{"formula": "trigonal Ba₃Bi₂TeO₉", "sg": "P3̄c1", "case": "(101̄0) face, top layer O, then BaBi, from the bulk band edges", "xc": "r2SCAN", "CBM depth below vacuum [eV]": 1.69}
{"formula": "orthorhombic K₄ZnBi₂", "sg": "C222₁", "case": "(010) face, top layer a half-occupied layer of K, then K₂Zn, from the bulk band edges", "xc": "HSE06", "CBM depth below vacuum [eV]": 1.61}
{"formula": "matsubaraite (Sr₄Ti₅Si₄O₂₂)", "sg": "C2/m", "case": "(201̄) face, top layer a half-occupied layer of O, then Sr and O, from the bulk band edges", "xc": "HSE06", "CBM depth below vacuum [eV]": 2.73}
{"formula": "triclinic C₂₀H₂₆CoF₈N₄O₁₀", "sg": "P1̄", "case": "(110) face, top layer a half-occupied layer of H, then F (out of OFH), O (out of COH), H (out of H₂N), F (out of FH₂), COH (out of C₂OH), O, CoC₂, O, C₂O (out of C₂OH) and FH₂, from the bulk band edges", "xc": "r2SCAN+rVV10", "CBM depth below vacuum [eV]": 2.83}
{"formula": "tetragonal Ti₂Pt₂AlSb", "sg": "I4̄2d", "case": "(112) face, top layer 2 Ti, then Pt, from the bulk band edges", "xc": "HSE06", "CBM depth below vacuum [eV]": 2.71}
{"formula": "rhombohedral KTlO₂", "sg": "R3̄m", "case": "(101̄1) face, top layer a half-occupied layer of K, then O, from the bulk band edges", "xc": "r2SCAN", "CBM depth below vacuum [eV]": 2.80}
{"formula": "orthorhombic MgTa₂N₄", "sg": "Cmcm", "case": "(130) face, top layer N, then Mg, from the bulk band edges", "xc": "HSE06", "CBM depth below vacuum [eV]": 3.96}
{"formula": "orthorhombic Ba₂MgAs₂", "sg": "Cmc2₁", "case": "(100) face, top layer Ba₂MgAs₂, then Ba₂MgAs₂, from the bulk band edges", "xc": "r2SCAN+rVV10", "CBM depth below vacuum [eV]": 2.43}
{"formula": "cubic perovskite rubidium nickel fluoride", "case": "(110) face, top layer a half-occupied layer of F, then RbNiF, from the bulk band edges", "xc": "HSE06", "CBM depth below vacuum [eV]": 2.76}
{"formula": "monoclinic Sr₃Al₂P₄", "sg": "C2/c", "case": "(110) face, top layer AlP, then Sr, from the bulk band edges", "xc": "HSE06", "CBM depth below vacuum [eV]": 2.10}
{"formula": "monoclinic SrSnSiS₄", "sg": "P2₁/m", "case": "(001) face, top layer Sn, then S, from the bulk band edges", "xc": "HSE06", "CBM depth below vacuum [eV]": 2.82}
{"formula": "monoclinic Sr₂ScSbO₆", "sg": "P2₁/c", "case": "(101̄) face, top layer O, then O and O, from the bulk band edges", "xc": "r2SCAN", "CBM depth below vacuum [eV]": 2.15}
{"formula": "monoclinic BaW₂O₆", "sg": "C2/m", "case": "(001) face, top layer a half-occupied layer of Ba, then 3 O, from the bulk band edges", "xc": "r2SCAN+U", "CBM depth below vacuum [eV]": 0.59}
{"formula": "Ag3InGa2Se6", "sg": "I-4", "case": "(103) surface, ending in 3 Se over In2Ga, from the bulk band edges", "xc": "HSE06", "CBM depth below vacuum [eV]": 4.76}
{"formula": "monoclinic Ca₅As₄P₄", "sg": "C2/m", "case": "(110) face, top layer a half-occupied layer of Ca, then As, from the bulk band edges", "xc": "HSE06", "CBM depth below vacuum [eV]": 2.13}
{"formula": "orthorhombic Ag₂GeSeS₂", "sg": "Cmc2₁", "case": "(110) face, top layer GeSeS, then Ag, from the bulk band edges", "xc": "r2SCAN", "CBM depth below vacuum [eV]": 4.95}
{"formula": "triclinic C₁₄H₁₆N₂O₈Zn", "sg": "P1̄", "case": "(110) face, top layer 2 H (out of 3 H), then H, from the bulk band edges", "xc": "r2SCAN+rVV10", "CBM depth below vacuum [eV]": 3.85}
{"formula": "tetragonal Ba₄In₂Te₂S₅", "sg": "P4/mbm", "case": "(101) face, top layer Ba, then Te, from the bulk band edges", "xc": "r2SCAN+rVV10", "CBM depth below vacuum [eV]": 1.87}
{"formula": "monoclinic InSb₃S₆", "sg": "P2₁/m", "case": "(100) face, top layer Sb, then S, from the bulk band edges", "xc": "HSE06", "CBM depth below vacuum [eV]": 3.61}
{"formula": "anosovite-type tantalum(V) nitride", "case": "(001) face, top layer a half-occupied layer of TaN, then N, from the bulk band edges", "xc": "HSE06", "CBM depth below vacuum [eV]": 3.59}
{"formula": "triclinic Nb₂Se₉", "sg": "P1̄", "case": "(011̄) face, top layer 3 Se, then 2 Se, from the bulk band edges", "xc": "HSE06", "CBM depth below vacuum [eV]": 3.82}
{"formula": "trigonal Bi₄SiTe₇", "sg": "P3̄m1", "case": "(0001) face, top layer Te, then Bi and Te, from the bulk band edges", "xc": "r2SCAN+rVV10", "CBM depth below vacuum [eV]": 4.26}
{"formula": "tetragonal LaCu₂O₄", "sg": "I4₁/a", "case": "(001) face, top layer a half-occupied layer of Cu, then 2 O, from the bulk band edges", "xc": "r2SCAN", "CBM depth below vacuum [eV]": 3.95}
{"formula": "trigonal BiSiTe₃", "sg": "P3̄1m", "case": "(112̄6) face, top layer 1.5 Te (out of BiSiTe₃), then Si₀.₅Te₁.₅ (out of BiSiTe₃), BiSi₀.₅Te₁.₅ (out of BiSiTe₃), BiSiTe₁.₅ (out of BiSiTe₃) and BiSiTe₃, from the bulk band edges", "xc": "r2SCAN+rVV10", "CBM depth below vacuum [eV]": 4.26}